Relaxed structures from a DFT study of Fe on Ga's site next to a vacancy of N in GaN (P63mc)

They can include metastable forms and reference structures, such as a clean host or a free molecule. Learned potentials proposed many of the starting structures, and made any amorphous part.

A periodic cell (FeGa149N149, charge +1, net moment 5 μB), relaxed in HSE06:
299
Lattice="15.9242 0 0 -7.9621 13.7908 0 0 0 15.534" pbc="T T T"
Ga 3.179 1.841 0.001
Ga 6.369 1.848 0.004
Ga 9.559 1.84 0.001
Ga 4.777 4.599 -0.001
Ga 7.961 4.599 -0.001
Ga -3.185 7.346 0.002
Ga -0.001 7.346 0.002
Ga 3.186 7.354 -0.001
Ga 9.552 7.354 -0.001
Ga -4.788 10.11 0.008
Ga 1.602 10.11 0.008
Ga 4.779 10.112 0
Ga 7.959 10.112 0
Ga -6.373 12.876 0.001
Ga -3.197 12.883 0.003
Ga 0.009 12.882 0.001
Ga 3.187 12.876 0.001
N 3.187 1.836 1.95
N 9.551 1.836 1.95
N -1.593 10.121 1.933
N -6.366 12.871 1.95
N -3.176 12.867 1.939
N -0.011 12.866 1.938
N 3.18 12.871 1.95
N 6.369 12.871 1.95
N 0.001 1.838 1.95
N 6.369 1.84 1.951
N 12.738 1.838 1.95
N -1.593 4.598 1.95
N 1.592 4.596 1.95
N 4.777 4.597 1.951
N 7.962 4.597 1.951
N 11.146 4.596 1.95
N -3.185 7.357 1.95
N -0.001 7.357 1.95
N 3.184 7.355 1.951
N 6.369 7.355 1.951
N 9.554 7.355 1.951
N -4.779 10.113 1.953
N 1.593 10.113 1.953
N 4.777 10.114 1.951
N 7.962 10.114 1.951
Ga 1.591 0.92 2.59
Ga 4.778 0.927 2.59
Ga 7.96 0.927 2.59
Ga 11.148 0.92 2.59
Ga 14.331 0.919 2.588
Ga -0.001 3.677 2.588
Ga 3.185 3.679 2.588
Ga 6.369 3.683 2.59
Ga 9.554 3.679 2.588
Ga 12.739 3.677 2.588
Ga -1.593 6.433 2.59
Ga 1.594 6.434 2.589
Ga 4.778 6.436 2.588
Ga 7.961 6.436 2.588
Ga 11.144 6.434 2.589
Ga -3.193 9.19 2.59
Ga 0.007 9.19 2.59
Ga 3.189 9.191 2.591
Ga 6.369 9.193 2.589
Ga 9.549 9.191 2.591
Ga -4.783 11.948 2.59
Ga 1.597 11.948 2.59
Ga -1.593 11.954 2.6
Ga 4.778 11.951 2.588
Ga 7.96 11.951 2.588
N 1.593 0.919 4.54
N 4.778 0.916 4.538
N 7.961 0.916 4.538
N 11.146 0.919 4.54
N 14.331 0.919 4.54
N 0 3.677 4.54
N 3.185 3.676 4.54
N 6.369 3.676 4.541
N 9.554 3.677 4.54
N 12.739 3.677 4.54
N -1.593 6.436 4.541
N 1.591 6.436 4.54
N 4.777 6.436 4.54
N 7.962 6.436 4.54
N 11.147 6.436 4.54
N -3.184 9.195 4.539
N -0.002 9.195 4.539
N 3.183 9.194 4.542
N 6.369 9.194 4.54
N 9.555 9.194 4.542
N -4.774 11.953 4.538
N -1.593 11.952 4.542
N 1.589 11.953 4.538
N 4.776 11.952 4.54
N 7.963 11.952 4.54
Ga -0.001 1.839 5.176
Ga 3.183 1.839 5.177
Ga 6.369 1.84 5.178
Ga 9.555 1.839 5.177
Ga 12.74 1.839 5.176
Ga -1.593 4.596 5.177
Ga 1.592 4.596 5.176
Ga 4.776 4.598 5.177
Ga 7.962 4.598 5.177
Ga 11.147 4.596 5.176
Ga -3.185 7.353 5.178
Ga 0 7.353 5.178
Ga 3.185 7.354 5.177
Ga 6.369 7.355 5.177
Ga 9.554 7.354 5.177
Ga -4.778 10.113 5.178
Ga -1.593 10.111 5.18
Ga 1.593 10.113 5.178
Ga 4.778 10.114 5.177
Ga 7.961 10.114 5.177
Ga -6.371 12.872 5.177
Ga -3.187 12.872 5.182
Ga 0.001 12.872 5.182
Ga 3.185 12.872 5.177
Ga 6.369 12.872 5.176
N 0 1.839 7.129
N 3.185 1.838 7.13
N 6.369 1.838 7.131
N 9.553 1.838 7.13
N 12.739 1.839 7.129
N -1.593 4.597 7.129
N 1.592 4.597 7.129
N 4.777 4.597 7.129
N 7.962 4.597 7.129
N 11.146 4.597 7.129
N -3.185 7.357 7.131
N -0.001 7.357 7.131
N 3.184 7.355 7.13
N 6.369 7.355 7.129
N 9.554 7.355 7.13
N -4.776 10.114 7.132
N -1.593 10.114 7.133
N 1.591 10.114 7.132
N 4.777 10.114 7.13
N 7.962 10.114 7.13
N -6.369 12.871 7.13
N -3.185 12.871 7.134
N -0.001 12.871 7.134
N 3.183 12.871 7.13
N 6.369 12.871 7.129
Ga 1.591 0.92 7.765
Ga 4.776 0.922 7.766
Ga 7.962 0.922 7.766
Ga 11.147 0.92 7.764
Ga 14.331 0.92 7.764
Ga 0 3.678 7.764
Ga 3.184 3.679 7.764
Ga 6.369 3.68 7.764
Ga 9.554 3.679 7.764
Ga 12.739 3.678 7.764
Ga -1.593 6.435 7.765
Ga 1.593 6.435 7.765
Ga 4.777 6.436 7.764
Ga 7.961 6.436 7.764
Ga 11.146 6.435 7.765
Ga -3.186 9.193 7.767
Ga 0 9.193 7.767
Ga 3.186 9.193 7.764
Ga 6.369 9.194 7.764
Ga 9.553 9.193 7.764
Ga -4.779 11.952 7.766
Ga -1.593 11.952 7.766
Ga 1.594 11.952 7.766
Ga 4.778 11.952 7.765
Ga 7.961 11.952 7.765
N 1.592 0.92 9.719
N 4.777 0.919 9.724
N 7.961 0.919 9.724
N 11.146 0.92 9.719
N 14.331 0.92 9.718
N 0 3.678 9.718
N 3.184 3.678 9.719
N 6.369 3.679 9.718
N 9.554 3.678 9.718
N 12.739 3.678 9.718
N -1.593 6.436 9.719
N 1.592 6.437 9.719
N 4.777 6.436 9.718
N 7.962 6.436 9.718
N 11.147 6.437 9.719
N -3.184 9.196 9.726
N -0.002 9.196 9.726
N 3.184 9.194 9.719
N 6.369 9.194 9.718
N 9.554 9.194 9.719
N -4.776 11.953 9.724
N -1.593 11.953 9.728
N 1.591 11.953 9.724
N 4.776 11.952 9.719
N 7.962 11.952 9.719
Ga -1.593 10.113 10.348
Ga -3.188 12.874 10.346
Ga 0.002 12.874 10.345
Ga -0.002 1.84 10.352
Ga 3.181 1.842 10.352
Ga 6.369 1.844 10.351
Ga 9.557 1.842 10.352
Ga 12.74 1.84 10.352
Ga -1.593 4.595 10.352
Ga 1.591 4.597 10.352
Ga 4.776 4.599 10.352
Ga 7.962 4.599 10.352
Ga 11.147 4.597 10.352
Ga -3.185 7.352 10.352
Ga 0 7.352 10.352
Ga 3.185 7.355 10.352
Ga 6.369 7.356 10.353
Ga 9.553 7.355 10.352
Ga -4.781 10.112 10.352
Ga 1.596 10.112 10.352
Ga 4.778 10.113 10.352
Ga 7.96 10.113 10.352
Ga -6.373 12.873 10.353
Ga 3.188 12.873 10.353
Ga 6.369 12.872 10.352
N 0 1.838 12.307
N 3.185 1.838 12.309
N 6.369 1.841 12.307
N 9.553 1.838 12.309
N 12.738 1.838 12.307
N -1.593 4.597 12.307
N 1.592 4.597 12.307
N 4.776 4.598 12.307
N 7.962 4.598 12.307
N 11.147 4.597 12.307
N -3.184 7.357 12.309
N -0.002 7.357 12.309
N 3.184 7.356 12.307
N 6.369 7.356 12.307
N 9.555 7.356 12.307
N -4.778 10.114 12.309
N -1.593 10.121 12.332
N 1.593 10.114 12.309
N 4.777 10.114 12.307
N 7.962 10.114 12.307
N -6.367 12.871 12.309
N -3.182 12.872 12.324
N -0.004 12.872 12.324
N 3.182 12.871 12.309
N 6.369 12.872 12.307
Ga 1.59 0.921 12.941
Ga 4.777 0.932 12.938
Ga 7.961 0.932 12.938
Ga 11.148 0.921 12.941
Ga 14.331 0.92 12.942
Ga -0.001 3.677 12.942
Ga 3.184 3.68 12.941
Ga 6.369 3.684 12.941
Ga 9.554 3.68 12.941
Ga 12.739 3.677 12.942
Ga -1.593 6.433 12.942
Ga 1.594 6.435 12.941
Ga 4.777 6.437 12.941
Ga 7.961 6.437 12.941
Ga 11.145 6.435 12.941
Ga -3.196 9.188 12.937
Ga 0.011 9.188 12.937
Ga 3.189 9.192 12.942
Ga 6.369 9.194 12.941
Ga 9.549 9.192 12.942
Ga -4.785 11.947 12.939
Ga 1.6 11.947 12.939
Ga -1.593 11.96 12.897
Ga 4.778 11.951 12.941
Ga 7.96 11.951 12.941
N 1.595 0.918 14.896
N 4.789 0.908 14.894
N 7.95 0.908 14.894
N 11.143 0.918 14.895
N 14.331 0.919 14.895
N 0 3.677 14.895
N 3.188 3.674 14.895
N 6.369 3.676 14.895
N 9.551 3.674 14.895
N 12.738 3.677 14.895
N -1.593 6.438 14.896
N 1.591 6.437 14.896
N 4.776 6.436 14.895
N 7.962 6.436 14.895
N 11.147 6.437 14.896
N -3.184 9.207 14.895
N -0.002 9.207 14.895
N 3.184 9.195 14.896
N 6.369 9.194 14.895
N 9.555 9.195 14.896
N -4.758 11.948 14.895
N 1.572 11.948 14.895
N 4.772 11.952 14.896
N 7.967 11.952 14.896
Ga -0.002 1.839 15.532
Ga 12.74 1.839 15.532
Ga -1.593 4.594 15.532
Ga 1.592 4.595 15.532
Ga 11.146 4.595 15.532
Ga 6.369 7.355 15.532
Fe -1.593 10.1 15.53
Ga 6.369 12.872 15.532

A periodic cell (FeGa149N149, net moment 4 μB), relaxed in HSE06:
299
Lattice="15.9242 0 0 -7.9621 13.7908 0 0 0 15.534" pbc="T T T"
Fe -0.024 1.829 0.092
N 3.161 1.84 1.95
N 6.362 1.839 1.953
N 9.557 1.839 1.954
N 12.755 1.841 1.957
N -1.593 4.585 1.951
N 1.582 4.575 1.95
N 4.774 4.595 1.951
N 7.96 4.596 1.952
N 11.145 4.596 1.952
N 3.181 7.349 1.954
N -3.185 7.352 1.953
N -0.001 7.352 1.95
N 6.368 7.354 1.952
N 9.553 7.355 1.952
N -4.78 10.115 1.953
N -1.594 10.113 1.952
N 1.592 10.112 1.952
N 4.779 10.116 1.954
N 7.961 10.113 1.952
N -6.381 12.878 1.951
N -3.188 12.872 1.95
N -0.001 12.872 1.952
N 3.187 12.873 1.953
N 6.38 12.885 1.956
Ga 1.552 0.931 2.554
Ga 4.767 0.916 2.586
Ga 7.959 0.919 2.588
Ga 11.148 0.916 2.591
Ga 14.343 0.926 2.589
Ga -0.011 3.639 2.557
Ga 3.183 3.677 2.585
Ga 6.367 3.678 2.588
Ga 9.553 3.678 2.589
Ga 12.735 3.681 2.588
Ga -1.59 6.433 2.587
Ga 1.585 6.429 2.586
Ga 4.776 6.434 2.588
Ga 7.961 6.435 2.588
Ga 11.145 6.435 2.588
Ga -3.186 9.194 2.587
Ga -0.001 9.193 2.586
Ga 3.183 9.192 2.588
Ga 6.369 9.192 2.588
Ga 9.553 9.193 2.588
Ga 7.963 11.947 2.588
Ga -4.778 11.956 2.587
Ga -1.594 11.952 2.586
Ga 1.591 11.951 2.587
Ga 4.775 11.954 2.591
N 1.577 0.924 4.514
N 4.772 0.919 4.538
N 7.96 0.919 4.541
N 11.148 0.919 4.542
N 14.338 0.923 4.532
N -0.004 3.663 4.516
N 3.184 3.677 4.537
N 6.368 3.677 4.541
N 9.553 3.677 4.542
N 12.736 3.677 4.54
N -1.593 6.432 4.539
N 1.589 6.431 4.538
N 4.776 6.434 4.541
N 7.961 6.435 4.541
N 11.146 6.435 4.541
N -3.186 9.193 4.541
N -0.001 9.192 4.54
N 3.183 9.192 4.541
N 6.369 9.193 4.542
N 9.553 9.193 4.541
N 7.96 11.949 4.54
N -4.78 11.954 4.539
N -1.594 11.952 4.54
N 1.592 11.952 4.541
N 4.777 11.953 4.542
Ga 0 1.839 5.185
Ga 3.179 1.839 5.166
Ga 6.366 1.838 5.175
Ga 9.552 1.839 5.178
Ga 12.736 1.842 5.176
Ga -1.594 4.594 5.17
Ga 1.59 4.592 5.167
Ga 4.776 4.596 5.177
Ga 7.96 4.596 5.177
Ga 11.144 4.598 5.179
Ga -3.186 7.354 5.176
Ga -0.001 7.354 5.177
Ga 3.183 7.353 5.176
Ga 6.368 7.354 5.177
Ga 9.553 7.354 5.177
Ga -4.779 10.113 5.176
Ga -1.593 10.113 5.176
Ga 1.591 10.112 5.177
Ga 4.776 10.112 5.178
Ga 7.961 10.111 5.178
Ga -6.373 12.872 5.169
Ga -3.186 12.871 5.176
Ga -0.002 12.871 5.177
Ga 3.183 12.87 5.18
Ga 6.371 12.867 5.176
N -0.001 1.838 7.13
N 3.179 1.836 7.12
N 6.367 1.838 7.128
N 9.554 1.838 7.13
N 12.741 1.837 7.127
N -1.591 4.594 7.123
N 1.588 4.594 7.121
N 4.775 4.596 7.129
N 7.961 4.596 7.13
N 11.147 4.596 7.131
N -3.185 7.354 7.129
N -0.001 7.354 7.129
N 3.183 7.354 7.128
N 6.368 7.355 7.13
N 9.554 7.355 7.13
N -4.778 10.114 7.129
N -1.593 10.113 7.129
N 1.591 10.113 7.13
N 4.776 10.114 7.13
N 7.961 10.114 7.13
N -6.372 12.875 7.122
N -3.186 12.871 7.128
N -0.001 12.871 7.13
N 3.184 12.871 7.131
N 6.369 12.874 7.127
Ga 1.591 0.919 7.77
Ga 4.774 0.92 7.764
Ga 7.961 0.919 7.766
Ga 11.147 0.919 7.768
Ga 14.331 0.919 7.771
Ga -0.001 3.677 7.77
Ga 3.181 3.676 7.762
Ga 6.368 3.677 7.766
Ga 9.554 3.677 7.767
Ga 12.74 3.677 7.767
Ga -1.593 6.433 7.765
Ga 1.591 6.433 7.764
Ga 4.776 6.435 7.766
Ga 7.961 6.435 7.766
Ga 11.146 6.435 7.767
Ga -3.186 9.194 7.766
Ga -0.001 9.193 7.766
Ga 3.184 9.193 7.766
Ga 6.369 9.194 7.767
Ga 9.554 9.194 7.766
Ga -4.779 11.953 7.764
Ga -1.594 11.952 7.766
Ga 1.591 11.951 7.767
Ga 4.777 11.952 7.768
Ga 7.962 11.953 7.766
N 1.591 0.92 9.719
N 4.775 0.92 9.716
N 7.962 0.919 9.718
N 11.149 0.92 9.721
N 14.333 0.92 9.721
N 0 3.676 9.719
N 3.183 3.676 9.715
N 6.369 3.677 9.718
N 9.555 3.677 9.719
N 12.741 3.676 9.719
N -1.592 6.433 9.717
N 1.592 6.434 9.717
N 4.777 6.435 9.718
N 7.962 6.436 9.719
N 11.147 6.435 9.719
N -3.185 9.194 9.718
N 0 9.193 9.719
N 3.185 9.194 9.719
N 6.369 9.194 9.719
N 9.554 9.194 9.719
N -4.779 11.953 9.717
N -1.593 11.952 9.719
N 1.593 11.952 9.72
N 4.779 11.953 9.72
N 7.962 11.954 9.719
Ga 0 1.839 10.368
Ga 3.183 1.839 10.359
Ga 6.368 1.838 10.354
Ga 9.555 1.838 10.356
Ga 12.742 1.838 10.362
Ga -1.591 4.595 10.36
Ga 1.591 4.595 10.359
Ga 4.776 4.596 10.353
Ga 7.962 4.597 10.355
Ga 11.148 4.596 10.355
Ga -3.184 7.354 10.355
Ga 0 7.353 10.355
Ga 3.184 7.354 10.354
Ga 6.369 7.355 10.355
Ga 9.554 7.355 10.355
Ga -4.778 10.114 10.355
Ga -1.593 10.113 10.355
Ga 1.592 10.113 10.356
Ga 4.777 10.114 10.356
Ga 7.962 10.115 10.355
Ga -6.37 12.874 10.36
Ga -3.187 12.872 10.355
Ga -0.001 12.871 10.356
Ga 3.185 12.872 10.357
Ga 6.37 12.874 10.362
N 0 1.839 12.318
N 3.185 1.84 12.308
N 6.37 1.839 12.307
N 9.555 1.839 12.309
N 12.742 1.838 12.314
N -1.591 4.596 12.311
N 1.593 4.597 12.308
N 4.779 4.598 12.306
N 7.963 4.597 12.308
N 11.147 4.597 12.308
N -3.184 7.355 12.307
N 0 7.354 12.308
N 3.185 7.356 12.307
N 6.37 7.355 12.308
N 9.555 7.355 12.308
N -4.777 10.113 12.307
N -1.592 10.113 12.308
N 1.593 10.113 12.309
N 4.777 10.114 12.308
N 7.962 10.113 12.308
N -6.37 12.873 12.31
N -3.185 12.872 12.308
N 0 12.871 12.309
N 3.185 12.872 12.311
N 6.37 12.874 12.314
Ga 4.776 0.921 12.945
Ga 7.962 0.92 12.944
Ga 11.149 0.92 12.947
Ga 3.185 3.678 12.944
Ga 6.37 3.678 12.943
Ga 9.555 3.678 12.944
Ga 12.741 3.678 12.946
Ga -1.592 6.433 12.946
Ga 1.593 6.434 12.945
Ga 4.777 6.436 12.943
Ga 7.962 6.436 12.943
Ga 11.148 6.436 12.943
Ga -3.185 9.194 12.943
Ga 0 9.193 12.944
Ga 3.185 9.194 12.944
Ga 6.37 9.194 12.943
Ga 9.555 9.194 12.943
Ga -4.779 11.953 12.946
Ga -1.593 11.952 12.944
Ga 1.593 11.952 12.944
Ga 4.779 11.953 12.947
Ga 7.963 11.953 12.946
Ga 1.591 0.923 12.971
Ga 14.337 0.922 12.972
Ga 0.003 3.675 12.971
N 1.635 0.906 14.906
N 4.791 0.92 14.898
N 7.963 0.92 14.898
N 11.137 0.92 14.901
N 14.296 0.898 14.921
N 0.01 3.721 14.907
N 3.192 3.681 14.897
N 6.373 3.679 14.897
N 9.554 3.679 14.898
N 12.738 3.679 14.899
N -1.598 6.443 14.899
N 1.6 6.447 14.898
N 4.78 6.437 14.897
N 7.963 6.436 14.897
N 11.146 6.436 14.897
N -3.185 9.193 14.897
N 0 9.195 14.897
N 3.186 9.195 14.898
N 6.371 9.193 14.898
N 9.555 9.192 14.897
N -4.773 11.943 14.899
N 4.773 11.943 14.901
N 7.963 11.95 14.899
N -1.592 11.951 14.897
N 1.592 11.952 14.898
Ga 3.187 1.836 15.522
Ga 6.373 1.84 15.531
Ga 9.552 1.84 15.532
Ga 12.735 1.838 15.527
Ga -1.582 4.596 15.523
Ga 1.593 4.601 15.522
Ga 4.779 4.598 15.529
Ga 7.963 4.598 15.531
Ga 11.148 4.598 15.53
Ga -3.186 7.356 15.531
Ga 0 7.354 15.528
Ga 3.188 7.357 15.531
Ga 6.371 7.355 15.531
Ga 9.554 7.355 15.531
Ga -4.777 10.112 15.531
Ga -1.593 10.113 15.531
Ga 1.592 10.113 15.531
Ga 4.777 10.11 15.532
Ga 7.964 10.114 15.53
Ga -6.365 12.881 15.523
Ga -3.186 12.872 15.528
Ga -0.001 12.872 15.531
Ga 3.185 12.872 15.531
Ga 6.367 12.867 15.527

A periodic cell (FeGa149N149, charge -1, net moment 3 μB), relaxed in HSE06:
299
Lattice="15.9242 0 0 -7.9621 13.7908 0 0 0 15.534" pbc="T T T"
Ga 3.175 1.833 -0.002
Ga 6.369 1.838 -0.001
Ga 9.554 1.838 -0.001
Ga 12.748 1.833 -0.002
Ga -1.584 4.591 -0.002
Ga 1.583 4.591 -0.002
Ga 7.961 4.596 -0.001
Ga -3.185 7.355 -0.001
Ga 3.184 7.355 -0.001
Ga 6.369 7.355 -0.001
Ga 9.554 7.355 -0.001
Ga -4.778 10.113 -0.001
Ga 4.776 10.113 -0.001
Ga -6.37 12.881 -0.002
Ga 6.369 12.881 -0.002
Fe -0.001 1.838 0.453
N 3.2 1.845 1.953
N 6.371 1.838 1.954
N 9.551 1.838 1.954
N 12.723 1.845 1.953
N -1.606 4.607 1.953
N 1.605 4.607 1.953
N 4.783 4.6 1.952
N 7.961 4.597 1.953
N 11.14 4.6 1.952
N -3.186 7.357 1.954
N -0.001 7.357 1.952
N 3.185 7.357 1.954
N 6.369 7.355 1.953
N 9.554 7.355 1.953
N -4.777 10.111 1.954
N -1.593 10.113 1.953
N 1.592 10.113 1.953
N 4.775 10.111 1.954
N 7.961 10.106 1.952
N -6.368 12.855 1.953
N -3.183 12.87 1.952
N -0.001 12.871 1.953
N 3.182 12.87 1.952
N 6.367 12.854 1.953
Ga 1.523 0.959 2.474
Ga 14.4 0.959 2.474
Ga -0.001 3.597 2.474
Ga 4.773 0.917 2.587
Ga 7.961 0.919 2.588
Ga 11.15 0.917 2.587
Ga 3.185 3.678 2.579
Ga 6.369 3.677 2.587
Ga 9.554 3.677 2.587
Ga 12.738 3.678 2.579
Ga -1.59 6.433 2.587
Ga 1.588 6.433 2.587
Ga 4.776 6.435 2.587
Ga 7.961 6.435 2.587
Ga 11.147 6.435 2.587
Ga -3.186 9.193 2.588
Ga -0.001 9.193 2.587
Ga 3.184 9.193 2.588
Ga 6.369 9.194 2.587
Ga 9.554 9.194 2.587
Ga -4.778 11.956 2.587
Ga -1.594 11.952 2.587
Ga 1.592 11.952 2.587
Ga 4.777 11.956 2.587
Ga 7.961 11.95 2.579
N 1.578 0.927 4.477
N 4.777 0.917 4.541
N 7.961 0.919 4.544
N 11.146 0.917 4.541
N 14.345 0.927 4.477
N -0.001 3.662 4.477
N 3.187 3.679 4.535
N 6.369 3.677 4.543
N 9.554 3.677 4.543
N 12.736 3.679 4.535
N -1.592 6.436 4.541
N 1.59 6.436 4.541
N 4.777 6.435 4.543
N 7.961 6.435 4.542
N 11.146 6.435 4.543
N -3.186 9.193 4.544
N -0.001 9.194 4.542
N 3.184 9.193 4.544
N 6.369 9.193 4.543
N 9.554 9.193 4.543
N 7.961 11.948 4.535
N -4.776 11.952 4.541
N -1.593 11.951 4.542
N 1.591 11.951 4.542
N 4.775 11.952 4.541
Ga -0.001 1.838 5.146
Ga 3.169 1.834 5.146
Ga 12.754 1.834 5.146
Ga -1.582 4.586 5.146
Ga 1.581 4.586 5.146
Ga -6.374 12.886 5.146
Ga 6.373 12.886 5.146
Ga 6.366 1.838 5.177
Ga 9.557 1.838 5.177
Ga 4.773 4.595 5.176
Ga 7.961 4.596 5.177
Ga 11.149 4.595 5.176
Ga -3.184 7.352 5.177
Ga -0.001 7.353 5.177
Ga 3.182 7.352 5.177
Ga 6.368 7.355 5.177
Ga 9.555 7.355 5.177
Ga -4.779 10.116 5.177
Ga -1.593 10.113 5.177
Ga 1.592 10.113 5.177
Ga 4.778 10.116 5.177
Ga 7.961 10.117 5.176
Ga -3.187 12.872 5.177
Ga -0.001 12.871 5.177
Ga 3.185 12.872 5.177
N -0.001 1.838 7.108
N 3.178 1.836 7.111
N 6.367 1.838 7.131
N 9.555 1.838 7.131
N 12.745 1.836 7.111
N -1.588 4.592 7.111
N 1.587 4.592 7.111
N 4.774 4.595 7.13
N 7.961 4.596 7.131
N 11.149 4.595 7.13
N -3.184 7.354 7.131
N -0.001 7.354 7.131
N 3.183 7.354 7.131
N 6.369 7.355 7.131
N 9.554 7.355 7.131
N -4.778 10.114 7.131
N -1.593 10.113 7.131
N 1.591 10.113 7.131
N 4.777 10.114 7.131
N 7.961 10.116 7.13
N -6.371 12.878 7.111
N -3.186 12.871 7.131
N -0.001 12.871 7.131
N 3.185 12.871 7.131
N 6.37 12.878 7.111
Ga 1.587 0.922 7.759
Ga 4.768 0.922 7.762
Ga 7.961 0.92 7.766
Ga 11.154 0.922 7.762
Ga 14.336 0.922 7.759
Ga -0.001 3.672 7.759
Ga 3.176 3.673 7.757
Ga 6.367 3.677 7.766
Ga 9.556 3.677 7.766
Ga 12.747 3.673 7.757
Ga -1.592 6.427 7.762
Ga 1.59 6.427 7.762
Ga 4.775 6.434 7.766
Ga 7.961 6.435 7.766
Ga 11.148 6.434 7.766
Ga -3.186 9.193 7.766
Ga -0.001 9.192 7.767
Ga 3.185 9.193 7.766
Ga 6.37 9.195 7.766
Ga 9.553 9.195 7.766
Ga -4.785 11.957 7.762
Ga -1.595 11.953 7.767
Ga 1.593 11.953 7.767
Ga 4.783 11.957 7.762
Ga 7.961 11.961 7.757
N 1.587 0.922 9.713
N 4.77 0.922 9.717
N 7.961 0.92 9.719
N 11.152 0.922 9.718
N 14.335 0.922 9.713
N -0.001 3.672 9.713
N 3.179 3.674 9.716
N 6.368 3.677 9.718
N 9.555 3.677 9.718
N 12.744 3.674 9.716
N -1.593 6.429 9.717
N 1.591 6.429 9.717
N 4.776 6.434 9.718
N 7.961 6.435 9.719
N 11.147 6.434 9.718
N -3.186 9.193 9.719
N -0.001 9.192 9.72
N 3.185 9.193 9.719
N 6.37 9.194 9.718
N 9.553 9.194 9.718
N -4.783 11.955 9.717
N -1.594 11.952 9.72
N 1.593 11.952 9.72
N 4.782 11.955 9.718
N 7.961 11.958 9.716
Ga -0.001 1.838 10.375
Ga 3.173 1.836 10.368
Ga 6.365 1.838 10.355
Ga 9.557 1.838 10.355
Ga 12.749 1.836 10.368
Ga -1.586 4.589 10.368
Ga 1.584 4.589 10.368
Ga 4.771 4.593 10.354
Ga 7.961 4.596 10.356
Ga 11.152 4.593 10.354
Ga -3.183 7.352 10.355
Ga -0.001 7.35 10.355
Ga 3.182 7.352 10.355
Ga 6.368 7.355 10.356
Ga 9.555 7.355 10.356
Ga -4.779 10.116 10.355
Ga -1.594 10.113 10.356
Ga 1.592 10.113 10.356
Ga 4.778 10.116 10.355
Ga 7.961 10.119 10.354
Ga -6.374 12.881 10.368
Ga -3.19 12.873 10.355
Ga -0.001 12.871 10.356
Ga 3.188 12.873 10.355
Ga 6.372 12.881 10.368
N -0.001 1.838 12.319
N 3.173 1.835 12.32
N 6.367 1.838 12.307
N 9.556 1.838 12.307
N 12.75 1.835 12.32
N -1.584 4.589 12.32
N 1.583 4.589 12.32
N 4.775 4.596 12.306
N 7.961 4.596 12.308
N 11.148 4.596 12.306
N -3.184 7.354 12.307
N -0.001 7.354 12.307
N 3.183 7.354 12.307
N 6.369 7.355 12.308
N 9.554 7.355 12.308
N -4.778 10.115 12.307
N -1.593 10.113 12.308
N 1.592 10.113 12.308
N 4.777 10.115 12.307
N 7.961 10.114 12.306
N -6.373 12.883 12.32
N -3.186 12.872 12.307
N -0.001 12.871 12.308
N 3.185 12.872 12.307
N 6.371 12.883 12.32
Ga 4.769 0.921 12.949
Ga 7.961 0.92 12.944
Ga 11.154 0.921 12.949
Ga 6.367 3.676 12.944
Ga 9.556 3.676 12.944
Ga -1.591 6.428 12.949
Ga 1.59 6.428 12.949
Ga 4.775 6.434 12.944
Ga 7.961 6.435 12.944
Ga 11.148 6.434 12.944
Ga -3.187 9.193 12.944
Ga -0.001 9.191 12.945
Ga 3.185 9.193 12.944
Ga 6.369 9.196 12.944
Ga 9.553 9.196 12.944
Ga -4.783 11.957 12.949
Ga -1.595 11.953 12.945
Ga 1.594 11.953 12.945
Ga 4.782 11.957 12.949
Ga 1.569 0.932 13.022
Ga 14.354 0.932 13.022
Ga -0.001 3.65 13.022
Ga 3.179 3.674 12.951
Ga 12.743 3.674 12.951
Ga 7.961 11.957 12.951
N 4.788 0.919 14.898
N 7.961 0.92 14.897
N 11.135 0.919 14.898
N 3.19 3.681 14.898
N 6.371 3.678 14.897
N 9.552 3.678 14.897
N 12.733 3.681 14.898
N -1.599 6.445 14.898
N 1.598 6.445 14.898
N 4.779 6.437 14.897
N 7.961 6.435 14.897
N 11.144 6.437 14.897
N -3.186 9.193 14.897
N -0.001 9.194 14.898
N 3.185 9.193 14.897
N 6.369 9.191 14.897
N 9.554 9.191 14.897
N -4.773 11.941 14.898
N 4.771 11.942 14.898
N 7.961 11.945 14.898
N -1.592 11.951 14.898
N 1.591 11.951 14.898
N 1.6 0.914 14.956
N 14.323 0.914 14.956
N -0.001 3.687 14.956
Ga 4.774 4.595 15.532
Ga 11.149 4.595 15.532
Ga -0.001 7.35 15.53
Ga -1.594 10.112 15.532
Ga 1.592 10.112 15.532
Ga 7.961 10.116 15.532
Ga -3.189 12.873 15.53
Ga -0.001 12.872 15.532
Ga 3.188 12.873 15.53
